compound; system; functional; result
first transition state in the aqueous cleavage of the B-O bond of B(OH)2-OPO(OH)2 (a cluster model of borophosphosilicate glass) by water (helped by H3PO4); "3 further explicit waters, etchant at 1 mol/L, associative path; at this point: B-O forms"; B3LYP-D4/C-PCM; "d(B–O) for the bond to the leaving group 1.433 Å; absolute value of the imaginary frequency 210 cm^-1; incipient B–O bond length 1.988 Å; ∠(forming bond, bond to LG) 94 degrees"
first transition state in the aqueous cleavage of the B-O bond of B(OH)F-OSi(OH)3 (a cluster model of borosilicate glass) by acid hydrolysis with H3O⁺; "3 further explicit waters, etchant at 1 mol/L, associative path; at this point: B-O forms"; B3LYP-D4/C-PCM; "d(B–O) for the bond to the leaving group 1.371 Å; absolute value of the imaginary frequency 223 cm^-1; incipient B–O bond length 2.003 Å; ∠(forming bond, bond to LG) 99 degrees"
reactant complex of the gas-phase ligand exchange Rh(acac)(cod) + BH3 → RhH(cod) + BH2OC(CH3)(CHC(CH3)(O)); "singlet; acac: acetylacetonate, cod: 1,5-cyclooctadiene"; ωB97X-D3(BJ); "separation of the boron and oxygen atoms between which the reaction forms a bond 3.09 Å; boron-oxygen bond order from Mayer analysis for the bond that the reaction forms 0.00"
first transition state in the aqueous cleavage of the B-O bond of B(OH)2-OPO(OH)2 (a cluster model of borophosphosilicate glass) by HF2⁻; "3 further explicit waters, etchant at 1 mol/L, associative path; at this point: B-F forms and H transfer"; B3LYP-D4/C-PCM; "d(B–O) for the bond to the leaving group 1.416 Å; absolute value of the imaginary frequency 323 cm^-1; incipient B–F bond length 2.044 Å; ∠(forming bond, bond to LG) 96 degrees"
gaseous B(O)H; name: hydridooxoboron; ωB97X-D3(BJ); "R_B–O 1.200 Å; R_B–H 1.173 Å; bond angle ∠(H–B–O) 180 degrees"
first intermediate in the aqueous cleavage of the B-O bond of B(OH)2-OSi(OH)3 (a cluster model of borosilicate glass) by HF with acetic acid; "3 further explicit waters, etchant at 1 mol/L, its parts already together, associative path; at this point: adduct"; B3LYP-D4/C-PCM; "d(B–O) for the bond to the leaving group 1.442 Å; B–F bond distance (new bond) 1.491 Å; angle between the newly formed bond and the leaving-group bond 109 degrees"
second transition state in the aqueous cleavage of the B-O bond of [BF(OH)2-OH]⁻ by HF; "3 further explicit waters, etchant at 1 mol/L, dissociative path; at this point: B-F forms"; B3LYP-D4/C-PCM; "d(B–O) for the bond to the leaving group 3.695 Å; absolute value of the imaginary frequency 136 cm^-1; incipient B–F bond length 2.182 Å; ∠(forming bond, bond to LG) 43 degrees"
intermediate in the aqueous cleavage of the B-O bond of [B(OH)F2-OSiH3]⁻ (a cluster model of borosilicate glass) by acid hydrolysis with H3O⁺; "3 further explicit waters, etchant at 1 mol/L, dissociative path; at this point: with the bond broken and nothing in its place"; B3LYP-D4/C-PCM; d(B–O) for the bond to the leaving group 2.552 Å
gaseous B(OMe)2; name: dimethoxoboron; ωB97X-D3(BJ); "B–O distance (center to ligand) 1.347 Å; angle between two B–O bonds 121 degrees"
second transition state in the aqueous cleavage of the B-O bond of B(OH)2-OH by H2O2 (keeping its O-O bond); "3 further explicit waters, etchant at 1 mol/L, associative path; at this point: H transfer"; B3LYP-D4/C-PCM; "d(B–O) for the bond to the leaving group 1.516 Å; absolute value of the imaginary frequency 564 cm^-1"
the second transition state in the aqueous cleavage of the B-O bond of B(OH)2-OSi(OH)3 (a cluster model of borosilicate glass) by water (helped by F⁻); "3 further explicit waters, etchant at 1 mol/L, associative path; at this point: H transfer"; B3LYP-D4/C-PCM; "d(B–O) for the bond to the leaving group 1.457 Å; absolute value of the imaginary frequency 651 cm^-1"
second transition state in the aqueous cleavage of the B-O bond of B(OH)2-OSi(OH)3 (a cluster model of borosilicate glass) by water (helped by HF); "3 further explicit waters, etchant at 1 mol/L, associative path; at this point: B-O breaks and 3 H transfers"; B3LYP-D4/C-PCM; "d(B–O) for the bond to the leaving group 1.612 Å; absolute value of the imaginary frequency 448 cm^-1"
third transition state in the aqueous cleavage of the B-O bond of B(OH)2-OSi(OH)3 (a cluster model of borosilicate glass) by water (helped by F⁻); "3 further explicit waters, etchant at 1 mol/L, associative path; at this point: B-O breaks and H transfer"; B3LYP-D4/C-PCM; "d(B–O) for the bond to the leaving group 1.672 Å; absolute value of the imaginary frequency 172 cm^-1"